DFT results

MS2 run on WMoPt₃Al₇ (P312, no. 149), Ga-on-Pt substitution (site 2 of 3), 16.7% Ga doping finished: density of states within about 0.4 eV of the Fermi level = 0.472 states/eV per atom
DFT-PBE run on ZrCrRu2 (P4/mmm) finished: density of states within about 0.2 eV of the Fermi level = 1.044 states/eV per atom, mean Fermi velocity = 2.445 10⁵ m/s, spin polarisation near the Fermi level = 72.61 %, largest spin moment on one atom = 2.307 μB
DFT-PBE run on L12 Pd₃Pt (Pm-3m, no. 221) finished: density = 13.93 g/cm³, mean distance to the nearest neighbour = 2.788 Å, lattice constant a = 3.943 Å, mean distance from Pd to its 12 nearest neighbours = 2.788 Å, mean distance from Pt to its 12 nearest neighbours = 2.788 Å
DFT-r2SCAN run on Nb₆BiSb (Pm-3, no. 200) finished: density of states within about 0.4 eV of the Fermi level = 0.595 states/eV per atom
DFT-PBE run on CdI2, Al substituting for Cd in a sheet, under +2.25% of biaxial strain in its plane, 25% Al (remark: doubtful) finished: work function = 4.17 eV
DFT-r2SCAN run on B1 CeS finished: calculated band gap = 0.00 eV; vs measured: band gap 0 eV (cubic, metallic, no gap)
DFT-PBE run on CaF2-type NiSi₂(111) surface, film 15.7 angstroms in thickness finished: surface energy = 1.02 J/m²
DFT-PBEsol run on ordered NiGe₀.₅Si₀.₅(010) surface (P2₁/m, no. 11), film 8.5 angstroms in thickness finished: mean distance to the nearest neighbour = 2.267 Å, distance between the film's outermost nuclei = 6.987 Å, shortest distance between two atoms = 2.232 Å